bilayer WS2 (0° twist, sliding from AbA BcB to AbA CaC), at +2% biaxial strain, sites lettered from the bottom, anions in capitals by optB86b-vdW (remark: not checked against measurements; sensitive to the choice of valence shells) => energy per unit length of a shear soliton (FK model) 0.935 eV/nm, FK-model line energy of a tensile stacking boundary 1.490 eV/nm, width of a tensile stacking boundary according to the Frenkel-Kontorova model 6.38 nm
bare monoclinic HfO2(001), Cl atom (in Cl3Ti; bonded to Ti) of reacted TiCl4 (split into Cl3Ti (on Hf and O) and Cl (on Hf)), coverage 0.95 per nm² by PBEsol ΔSCF on r2SCAN+rVV10 geometries (remark: not checked against measurements; the surface is metastable, as it has a lower form; other products may be lower) => Cl 2p3/2 BE shift (reference: Cl attached to Ti in TiCl4 vapor) -1.63 eV
Al (space group Fm-3m), W-N pair (W on Al's site and interstitial N), 108-site supercell, 2.08 Å apart, sharing no host neighbours, N beside 3 Al by r²SCAN => closest N-Al contact 1.82 Å
amorphous oxide with a metal composition of In:Ga:Zn = 1:3:6, Ga atom (neighbours O at 1.84, 1.84, 1.85 and 1.87 Å; nearest metal Zn at 2.95 Å; 2.94 Å from the defect) at interstitial H (charge 0; as H on metal; nearest metals Zn at 1.8 Å, Zn at 1.8 Å, Ga at 2.9 Å, Ga at 2.9 Å and Zn at 3.2 Å) by HSE06 on r2SCAN geometries (remark: a learned potential made the glass; the structure isn't a minimum in HSE06; this form is never the stable one in HSE06) => site-projected s spin magnetisation (PAW sphere) -0.002 electrons, p-orbital spin population in the atom's PAW sphere -0.003 electrons, on-site d spin population (PAW sphere) 0.002 electrons
gaseous NMe, name: methylnitrogen by ωB97X-D3(BJ) => Hirshfeld partial charge on nitrogen -0.12 e, Hirshfeld (stockholder) charge of the coordinated methyl group 0.12 e, N Hirshfeld spin population 1.69, Hirshfeld-partitioned spin population of the methyl fragment 0.31
CCHCHCCCO* dissociation into CCHCHCC* and CO* on Mo(111) by rev-vdW-DF2 (remark: not checked against measurements) => reaction energy for separately adsorbed reactants and products -0.25 eV
gaseous BiI2, name: bismuth diiodide by ωB97X-D3(BJ) => Hirshfeld partial charge on bismuth 0.29 e, per-atom I Hirshfeld charge -0.15 e, Bi Hirshfeld spin population 0.82, Hirshfeld spin density on each iodine atom 0.09
hydrolytic cleavage of the gallium–arsenic bond of the GaAs model compound Ga(OH)2(H2O)-AsH2 by H3O⁺ in aqueous acid, 2 further explicit waters, etchant at 1 mol/L, hydrolysis by LC-ωPBE-D3(BJ)/SMD//B3LYP-D4 (remark: this method missed its lab check; in ωB97M-V/SMD it lies below a neighboring minimum, so is no barrier from that side; includes the metal's uptake of water; the metal may hold too few waters) => Gibbs energy at 25 °C of the second transition state, where the gallium–arsenic bond breaks, referenced to infinitely separated reactants -0.7 kJ/mol
gaseous SiClI⁻, doublet, anion of: chloroiodosilylene by ωB97X-D3(BJ) => Hirshfeld partial charge on silicon -0.27 e, Hirshfeld partial charge on chlorine -0.33 e, Hirshfeld partial charge on iodine -0.40 e, Si Hirshfeld spin population 0.82, Cl Hirshfeld spin population 0.09, I Hirshfeld spin population 0.09
formation of [Ni(NH3)4(H2O)2]²⁺ from [Ni(NH3)3(H2O)3]²⁺ and NH3 in aqueous solution with release of H2O by LC-ωPBE-D3(BJ)/SMD//B3LYP-D4 with no outer waters (remark: the same calculation in ωB97M-V/SMD missed its lab check; the method's mean absolute error on like measurements is 8.8 log units) => log10 of the association constant at 25 °C 4.7
Pca2_1 HfO2(111) ferroelectric capacitor with Al(111) electrodes under short-circuit boundary conditions, 6 cation planes thick, fcc Al strained to fit the film, abrupt single-domain model, polarization counted from cubic fluorite, at the interface that the polarization points toward by r2SCAN+rVV10 (remark: not checked against measurements) => d(outermost film cations–first electrode plane) 2.94 Å, buckling Δz of the first electrode plane 0.44 Å, areal Bader charge density of the nearer half of the electrode 0.85 e/nm², mean Bader charge q_Bader of the film's outermost O -1.42 e, maximum protrusion of film oxygen beyond the film's outermost cations 0.89 Å
Al adatom on Al-terminated L12 Al3Sc(210), ideal cut, lowest-energy termination by RPBE + transition-state theory with r2SCAN vibrations (remark: the same calculation in r2SCAN missed its lab check on pure metals' adatoms; the barrier is too low for transition-state theory; this ideal face wouldn't be stable in equilibrium) => log10 D of the defect itself, not weighted by its concentration, in cm²/s at 300 °C along [001] -3.6
MoSi2 (space group I4/mmm), free-standing 1.81 nm thick (110) film, 8 atomic layers, with 5.6 F atoms/nm² adsorbed in an ordered layer on the top face by RPBE on rescaled r2SCAN geometries (remark: not checked against measurements) => E_ads per F atom (vs. ½ F2, negative = exothermic, ZPE excluded) -3.44 eV
clean RuAl(110) surface, N atom (in C6H15NSi; bonded to 2 C and Si) of reacted SiH3(NiPr2) (split into C6H15NSi (on Al and Ru) and 2 × H (on Ru)), coverage 1.00 per nm² by r2SCAN on r2SCAN+rVV10 geometries (remark: other products may be lower) => N Bader charge (ground state) -1.50 e, Bader charge of N with the core hole (hole charge included) -1.32 e, increase in the adsorbate's Bader electron population with the core hole (an overestimate of the charge transfer) 0.68
CCH2CH2CCCH2CHC adsorbed on the Ru(0001) surface by optB88-vdW//rev-vdW-DF2 (remark: the same calculation in rev-vdW-DF2 missed its lab check) => formation energy relative to CH4(g) and H2(g) 6.33 eV
dimolybdenum carbide (Mo2C) (space group Pbcn), Co solute, rich limits set by the pure elements or spontaneous vacancies, ignoring other compounds by RPBE on r2SCAN geometries (remark: the same calculation in r2SCAN missed its lab check; this route is in doubt) => activation energy for Mo-vacancy-mediated diffusion at equilibrium under Mo-rich conditions, referenced to the most stable site 4.72 eV, equilibrium Ea for Mo-vacancy-assisted diffusion from the ground-state site, C-rich 4.45 eV
Si(100)-(2×1), with one F on each dimer atom, etch step (*Ge)SiF3 + F(g) → *Ge• + SiF4(g) (F• breaking the last Si-Ge back bond, from the Si side; once the site has reacted with 2 F2; Ge in place of two of the site's Si neighbours), 1.18 nm² cell by HSE06-D3(BJ)//r2SCAN+rVV10 with a CCSD(T) cluster correction (remark: not checked against measurements; other bonds change too) => ΔEr from isolated reactants to desorbed products -4.48 eV, reaction energy before product desorption, relative to the separated reactants -4.89 eV, energy to desorb the gaseous product 0.42 eV
gaseous ZnCl(NMe2), name: chloro(dimethylamido)zinc by CCSD(T)//ωB97X-D3(BJ) (remark: not checked against measurements) => IP_vert 8.18 eV, adiabatic ionisation energy 8.00 eV, adiabatic EA 0.51 eV, vertical detachment energy (VDE) of the anion 1.82 eV
CCN* dissociation into CN* and C* on Rh(211) by r2SCAN+rVV10//rev-vdW-DF2 (remark: not checked against measurements; the slab's lower magnetic state isn't used) => reaction energy for separately adsorbed reactants and products -1.28 eV
wurtzite GaN with Mg on 8.33% of the cation sites and Zr on 8.33% of the cation sites, (0001) film at -2% biaxial strain, one quasi-random Ga40Mg4Zr4N48 cell by r2SCAN+rVV10 => average Born dynamical charge of N transverse to the c axis -2.67 e, mean Z*33 of N (3 ∥ c) -2.84 e
IF4 → IF3 + F (gas phase) by B2GP-PLYP-D3(BJ)//ωB97X-D3(BJ) (remark: not checked against measurements) => BDE(0 K) 1.82 eV
gas-phase dissociative electron attachment e⁻ + HfCpMe3 → HfCpMe2⁻ + CH3 by r2SCAN-D4//ωB97X-D3(BJ) (remark: not checked against measurements) => Eth (thermochemical, 0 K) 2.92 eV
gaseous GaMe2(NHMe), name: dimethyl(methylamido)gallium by binary-encounter-Bethe (BEB) theory on Hartree-Fock orbitals with an ωB97M-V threshold (remark: not checked against measurements) => peak total electron-impact ionisation cross-section 14.3 Å², electron energy E_max at peak ionization cross section 75 eV
bare monoclinic WO3(001), ordered monolayer of the alcohol C8H18O (R-OH → RO* + H*, R = octyl, H* on a surface anion) by rev-vdW-DF2 (remark: this kind of calculation missed its lab check; at one density or more, protons moved, so the layer isn't quite the equation's product) => surface coverage giving the lowest energy per molecule, out of 1.84 and 3.69 3.69 molecules/nm²
aqueous cleavage of the Si-As bond of SiH2(OH)-AsH2 (a cluster model of arsenic-doped silicon) by HF2⁻, 3 further explicit waters, etchant at 1 mol/L, associative path by DLPNO-CCSD(T)/CBS//B3LYP-D4 plus ωB97M-V/SMD solvation (remark: this method missed its lab check; the change with temperature is unreliable) => log10 of the reaction rate per bond in 1/s from the Eyring equation at 80 °C with 1 M etchant 4.1
an O vacancy in amorphous Ga2O3 by HSE (remark: a learned potential made the glass; not checked against measurements) => spread (σ) between samples of the long-range migration energy barrier from the most stable site, charge +2 0.24 eV
normal-density amorphous SiO2 generated by bond switching, one Ne atom, at one cell's bottleneck, centred 2.52 Å from the nearest atom of the undisturbed glass, closest contact Ne to O 2.59 Å by r2SCAN+rVV10 (remark: the glass is a bond-switching model) => site-to-site jump distance across the barrier 2.5 Å, Δr_max of the glass atoms (initial to final state of the jump) 0.1 Å, barrier height of that single hop above the higher of its two minima, at coarser numerical settings 0.03 eV, diffusion barrier of that individual hop from its more stable site, with coarser settings 0.08 eV
the product complex of the gas-phase ligand exchange Pt(MeCp)(CH3)3 + AlH(CH3)2 → PtH(MeCp)(CH3)2 + Al(CH3)3, singlet by r2SCAN-D4//ωB97X-D3(BJ) (remark: not checked against measurements) => enthalpy minus the summed enthalpies of the isolated reactants, all at 298 K -102.2 kJ/mol
gas-phase reaction CoCp(CO) + SiH3OH → CoH(OSiH3)Cp(CO), second reactant: a molecular model of a lone silanol, in its smallest model; surface modeled: silica by transition-state theory with Eckart tunneling on ωB97M-V//ωB97X-D3(BJ) (remark: not checked against measurements; needs a change of spin, so may be far slower) => log10 of the per-collision reaction probability for the singlet pathway at 100 °C in the high-pressure limit -19.6, log10 of the per-collision reaction probability for the singlet pathway at 200 °C in the high-pressure limit -16.9, log10 of the per-collision reaction probability for the singlet pathway at 300 °C in the high-pressure limit -15.1, log10 of the per-collision reaction probability for the singlet pathway at 400 °C in the high-pressure limit -13.8
rock salt AlN with In on 8.33% of the cation sites, stress-free, one quasi-random Al44In4N48 cell by r2SCAN+rVV10 (remark: this method missed its lab check) => ΔE vs. wurtzite (B4) 383.1 meV per formula unit
Ir (space group Fm-3m), Sc on Ir's site at the intrinsic stacking fault on (111) by RPBE on r2SCAN geometries (remark: not checked against measurements) => ΔE_seg (site adjacent to the fault plane, nearest position, negative = segregation favored) -0.341 eV
gaseous triazole, name: 1,2,4-triazole by binary-encounter-Bethe (BEB) theory on Hartree-Fock orbitals with an ωB97M-V threshold (remark: not checked against measurements) => ionization rate constant Kiz for Maxwellian electrons at Te = 2 eV 1.5e-16 m³/s, ionization rate constant Kiz for Maxwellian electrons at Te = 3 eV 1.4e-15 m³/s, ionization rate constant Kiz for Maxwellian electrons at Te = 5 eV 9.4e-15 m³/s, ionization rate constant Kiz for Maxwellian electrons at Te = 10 eV 5.3e-14 m³/s